Computed values

Within r2SCAN+rVV10, CdTi2Si2N5 (space group R-3m, rhombohedral) is found to have a solar absorptivity of a planar surface of 53 %, a plasmonic figure of merit −ε′/ε″ at 633 nm of 0.42 and a reflectivity R(λ = 633 nm) of 51 %.

Within r2SCAN meta-GGA, LiBiO2 (space group Pmn21, orthorhombic) is found to have a magnetization M of 0.00 Bohr magnetons per atom.

Within r2SCAN meta-GGA, KPtTl (space group P21/m, monoclinic) (nonmagnetic calculation) is found to have a calculated bandgap of 0.00 eV.

Cs2NaAlH6 (space group Fm-3m, cubic) was studied in DD-r2SCANH with spin-orbit coupling, where its calculated bandgap equals 4.56 eV.

Within phonons alone in PBEsol, at 300 K, Zr2B2S (space group R-3m, rhombohedral) is found to have an electron mean free path at room temperature of 10.0 nm.

K2Si2O5 (space group Fdd2) was studied in r2SCAN+rVV10, where its E_f equals -2.75 eV per atom. Measurements on K2Si2O5 (monoclinic, Cc) find a formation enthalpy of -2508.7 kJ/mol (298 K).

Within r2SCAN meta-GGA, Ta3Ge2 (space group P4/mbm, tetragonal) is found to have a magnetization M of 0.00 Bohr magnetons per atom.

Na2NiSe2 (space group Cmc21, orthorhombic) was studied in r2SCAN, of the electrons alone, where its refractive index anisotropy (Δn) equals 0.954.

Within r2SCAN+rVV10, RbBr3 (space group Cmc21) is found to have a calculated smallest valence-to-conduction band separation at the same k-point of 2.55 eV.

Within r2SCAN+rVV10, PtCu7 (space group Fm-3m, cubic) is found to have an atomic volume of 11.9 Å³ per atom.

Cd(SeCN)2 (space group P21/c, monoclinic) was studied in an optimally tuned hybrid with spin-orbit coupling, where its calculated bandgap equals 5.29 eV.

Within r2SCAN meta-GGA, YPaPt4 (space group Amm2, orthorhombic) is found to have an E_f of -1.17 eV per atom.

PaPtSn (space group F-43m) was studied in PBEsol, at 300 K with vibrations, where its V(300 K) from PBEsol including phonons equals 24.13 Å³ per atom.

In2Te3Se2 (space group C2/m) was studied in HSE06 hybrid DFT, where its calculated smallest valence-to-conduction band separation at the same k-point equals 1.34 eV.

Within r2SCAN+rVV10, LiBr2 (space group I4/mmm, tetragonal) is found to have a calculated bandgap of 1.59 eV.

La2AcIn (space group Cmcm, orthorhombic) was studied in r2SCAN+rVV10 (remark: the magnetic order is undecided), where its magnetization M equals 0.15 Bohr magnetons per atom.

Within r2SCAN meta-GGA, Zr3O3N2 (space group Cmcm, orthorhombic) is found to have a density of 5.06 g/cm³, an energy relative to the most stable decomposition products of 7 meV per atom and a cohesion energy of 7.30 eV per atom.

Within a calculation of effective masses (r2SCAN on HSE06+D3's structure, without spin-orbit coupling), SbSI (space group Pnma, orthorhombic) is found to have an avg. mh* of 0.79 mₑ, an electron DOS mass of 1.20 mₑ, a r2SCAN conduction-band effective mass in the lightest direction of 0.22 mₑ, a m*e along the heaviest axis of 1.80 mₑ, a CB to CB+1 separation ΔE at the CBM k-point of 0.08 eV and a m*_DOS,h of 2.86 mₑ.

NaCaCu2As2 (space group P-3m1, trigonal) was studied in r2SCAN meta-GGA, where its E_f equals -0.65 eV per atom.

Li3LuF6 (space group R3, rhombohedral) was studied in r2SCAN+rVV10 (remark: without LO-TO splitting), where its highest optical phonon frequency at Γ equals 479 1/cm.

TiNb2 (space group P-3m1, trigonal) was studied in linear response in PBEsol, where its λe-ph equals 1.23.

Hf2TaN3 (space group R3m) was studied in r2SCAN meta-GGA, where its E_f equals -1.66 eV per atom.

ordered K2.5Li2.5Sb (space group R-3m, rhombohedral) was studied in r2SCAN meta-GGA, where its calculated bandgap equals 0.00 eV.

Within HSE06 hybrid DFT, Ca2HfTiO6 (space group R3) is found to have a calculated bandgap of 5.01 eV.

scheelite HfGeO4 was studied in r2SCAN meta-GGA, where its magnetization M equals 0.00 Bohr magnetons per atom.

LaHgCd (space group P-6m2, hexagonal) was studied in r2SCAN meta-GGA, where its maximum atomic magnetic moment μ_max equals 0.12 μ_B, its magnetization equals 0.03 T, its spin polarization ratio at the Fermi energy (absolute value) equals 23 % and its energy of the lowest non-ferromagnetic order relative to the ferromagnetic state equals 5 meV per magnetic atom.

Within r2SCAN meta-GGA, CdCrO4 (space group Cmcm) is found to have an E_f of -1.71 eV per atom.

Within r2SCAN+rVV10, LaI (space group Fm-3m, cubic) is found to have a magnetization M of 0.00 Bohr magnetons per atom.

Cu3I2Cl (space group Imm2, orthorhombic) was studied in r2SCAN+D4, where its E_f equals -0.28 eV per atom.

Within DFT (PBEsol), Cr2B3 (space group Cmcm) is found to have a density of 5.93 g/cm³ and a DOS(EF) of 0.65 per eV per atom. Measurements on it find a density of 5.6 g/cm³ (theoretical density).

Within r2SCAN+rVV10, RaCuP (space group P63/mmc) is found to have a density of 7.28 g/cm³, a cohesion energy of 3.87 eV per atom and a DOS(EF) of 0.05 per eV per atom.

Within HSE06 hybrid DFT, Bi(CO3)F (space group Amm2, orthorhombic) is found to have a static dielectric constant ε0 of 22.3.